DFT results

HSE06 + Boltzmann transport with a constant mean free path gives LaRh in Cmcm (r2SCAN-optimized geometry with lattice parameters a < c < b) (remark: the same calculation in r2SCAN missed its lab check) an apparent carrier density from the size of the mean Hall coefficient at 295 K of 1.14 ×10²² cm⁻³ and a Hall mobility at 295 K per nm of mean free path of 1.86 cm²/(V s).